{"formula": "Ga3 In3 S2 Te4", "sg": "#8", "case": "P_{S} (site 1 of 2), 1 in 6", "xc": "LDA", "remark": "doubtful: it includes the strain energy of another functional's geometry", "ΔE_sub [eV]": 1.68}
{"formula": "H2 I1 Li1 Se1", "sg": "#51", "case": "Cl_{Se}, 1 in 8", "xc": "vdW-DF2", "remark": "doubtful: it includes the strain energy of another functional's geometry", "ΔE_sub [eV]": 0.96}
{"formula": "S3 Se1 Sn1 Ta1", "sg": "#156", "case": "Cl_{S} (site 2 of 3), 1 in 12", "xc": "rev-vdW-DF2", "remark": "doubtful: it includes the strain energy of another functional's geometry", "ΔE_sub [eV]": -0.13}
{"formula": "WMo3P6As2", "sg": "Cm", "case": "Sn substituting for P (site 2 of 6), 1 in 18", "xc": "PET-OMAD-S (machine-learned potential)", "ΔE_sub [eV]": 1.96}
{"formula": "Nb1 S3 Se1 Sn1", "sg": "#156", "case": "Pb_{Sn} (next to 6 S), 1 in 6", "xc": "optB88-vdW", "remark": "doubtful: it includes the strain energy of another functional's geometry", "ΔE_sub [eV]": 1.10}
{"formula": "Pt1 Rh7", "sg": "#225", "case": "Pd_{Pt}, 1 in 4", "xc": "r2SCAN", "ΔE_sub [eV]": 0.45}
{"formula": "Ir2 Rh7", "sg": "#162", "case": "Ni_{Ir}, 1 in 6", "xc": "HSE06", "remark": "doubtful: it includes the strain energy of another functional's geometry", "ΔE_sub [eV]": 0.75}
{"formula": "Hf2TiTe6", "sg": "P-3m1", "case": "Se substituting for Te (site 1 of 3), 1 in 24", "xc": "rVV10", "ΔE_sub [eV]": -0.75}
{"formula": "Cu5 Sn1", "sg": "#216", "case": "Zn_{Sn}, 1 in 4", "xc": "LDA", "remark": "doubtful: it includes the strain energy of another functional's geometry", "ΔE_sub [eV]": 0.38}
{"formula": "rhombohedral BaBiO3", "sg": "R-3", "case": "Sn substituting for Bi (site 1 of 2), 1 in 6", "xc": "OFR2", "remark": "doubtful: it includes the strain energy of another functional's geometry", "ΔE_sub [eV]": -1.80}
{"formula": "F3 Fe1", "sg": "#141", "case": "Pb_{Fe}, 1 in 8", "xc": "mBEEF", "remark": "doubtful: it includes the strain energy of another functional's geometry", "ΔE_sub [eV]": 2.10}
{"formula": "L21 TiCu2Al", "case": "Ag_{Cu}, 1 in 16", "xc": "HSE06", "ΔE_sub [eV]": 0.73}